Simulation summary

With r2SCAN + transition-state theory with r2SCAN vibrations, we obtain for Al₃Cu₂ (space group P3̄m1, #164) (stoichiometric crystal) (remark: this method missed its lab check on diffusion in compounds; a lower path may exist) a Arrhenius activation energy at 300 °C of the net-transport (not tracer) diffusivity of Cu (along c) of 1.52 eV, a log10 of the net-transport (not tracer) diffusivity of Cu in cm²/s at 100 °C (along c) of -22.3, a log10 of the net-transport (not tracer) diffusivity of Cu in cm²/s at 300 °C (along c) of -15.1, a log10 of the net-transport (not tracer) diffusivity of Cu in cm²/s at 400 °C (along c) of -13.1, a prefactor of the net-transport (not tracer) diffusivity of Cu (along c) of 0.02 cm²/s and an activation volume of the net-transport (not tracer) diffusivity of Cu (along c) of 1.11 atomic volumes.
Calculations on AlCu (space group C2/m, #12) (stoichiometric crystal, cell with β = 125°) with r2SCAN + transition-state theory with r2SCAN vibrations (remark: this method missed its lab check on diffusion in compounds; leaves out a mechanism that could be faster; a lower path may exist) yield a Arrhenius activation energy at 300 °C of the net-transport (not tracer) diffusivity of Cu (along c) of 1.87 eV, a log10 of the net-transport (not tracer) diffusivity of Cu in cm²/s at 100 °C (along c) of -26.5, a log10 of the net-transport (not tracer) diffusivity of Cu in cm²/s at 300 °C (along c) of -17.7, a log10 of the net-transport (not tracer) diffusivity of Cu in cm²/s at 400 °C (along c) of -15.2, a prefactor of the net-transport (not tracer) diffusivity of Cu (along c) of 0.06 cm²/s and an activation volume of the net-transport (not tracer) diffusivity of Cu (along c) of 0.60 atomic volumes.